Simulation summary

rev-vdW-DF2 gives the band of the O-H stretch of hydrogen-bonded OH bonded to Si (one mode per cell) at the reacting site before the step Hf-O-H* + Zr(NMe2)4 → Hf-O-Zr(NMe2)3* + HNMe2 (earlier: HfCl4 binds at O-H and loses Cl as HCl, then H2O replaces the grafted group's Cl with OH, releasing HCl (three times)) on α-cristobalite SiO2(101) slab bearing 4.9 single silanols (≡Si-OH) per square nanometer of surface (in-plane cell area of 1.6 nm²) (remark: not checked against measurements) an infrared intensity (per cell, field normal to the surface) of 240 km/mol.
DFT (PBEsol) predicts that the band of the As-H stretch of AsH2 bonded to Si (the lower in wavenumber of 2 such; one mode per cell) at the reacting site after the step AsH3(g) → AsH2* + H* (at the two atoms of one dimer (bare Si and bare C)) on clean Si(001)-2×1 (2.4 nm² cell) (remark: not checked against measurements; the product may have lower forms) has an infrared intensity (per cell, field normal to the surface) of 2.9 km/mol.
r²SCAN+rVV10 predicts that the band of the rock of CH3 bonded to Si (mixed with the rock of CH3 bonded to Ru and Si; the lower in wavenumber of 2 such; one mode per cell) at the reacting site before the step SiMe3* → SiMe2* + Me* (earlier: SiMe3(NMe2) dissociates at its bond to NMe2) on bare Ru(0001) surface (in-plane cell area of 1.0 nm²) (remark: not checked against measurements) has an infrared intensity (per cell, field normal to the surface) of 1.5 km/mol.